DFT results

At the r²SCAN+rVV10 level, an antipolar Pbca HfO2 (211) slab in vacuum (5 cation layers) (indexed with a = 10.0 Å, b = 5.2 Å, c = 5.0 Å, coverage of 4 H2O per 89 Å² on each surface) (remark: not checked against measurements; sensitive to the arrangement of H) shows an avg. bond length of OH bound to 2 cations (higher-E_vac face) of 2.19 Å, an average Bader charge of OH bridging 2 cations on the termination with the higher vacuum level of -0.69 e, a ⟨d(H2O–cation)⟩ for H2O bound to 1 cation (higher-vacuum-level surface) of 2.28 Å and a mean q_Bader of H2O bound to 1 cation (face with higher E_vac) of 0.03 e.